DFT results

Calculations on PbMgIn$_{4}$Te$_{4}$I$_{4}$ in P3m1 with r2SCAN+rVV10 yield a G of 11 GPa and an E-modulus of 27 GPa.
Calculations on Ge$_{5}$O(AsO$_{4}$)$_{6}$ in R$\bar{3}$ with r2SCAN+rVV10 yield a formation energy of -1.50 eV atom⁻¹.